Simulation summary

At the PBE level, a (110) slab of tetragonal MgHfN2 (space group I-42d, No. 122) (6.9 Å thin film) shows a theoretical min. direct gap of 1.136 eV.
According to HSE06@PBE, the (110) surface of LiAgF2 (space group I-42d) (7.3 Å film) has a theoretical min. direct gap of 3.794 eV.
At the PBEsol+D3(BJ) level, a sheet of AsSbI6 (space group R3) (1 layer) shows a theoretical min. direct gap of 2.133 eV.
At the HSE06@PBE level, a (100) slab of monoclinic NaInSeTe (space group C2/m, No. 12) (12.0 Å thin film) shows a theoretical min. direct gap of 2.406 eV.
At the PBE level, hexagonal ordered Si0.5Sn0.5 (space group P6_3/mmc, No. 194) shows a theoretical min. direct gap of 0.310 eV.
At the r²SCAN level, a (11-20) slab of rhombohedral InBP2 (space group R3m, No. 160) (7.3 Å thin film) shows a theoretical min. direct gap of 1.033 eV.
According to HSE06+D3(BJ), a (010) slab of monoclinic ordered Mg0.25Zn0.75S0.75Se0.25 (space group Cm, No. 8) (9.7 Å thin film) has a theoretical min. direct gap of 3.731 eV.
At the AM05 level, a (11-20) slab of rhombohedral ordered KCl0.6Br0.4 (space group R-3m, No. 166) (9.0 Å thin film) shows a theoretical min. direct gap of 4.625 eV.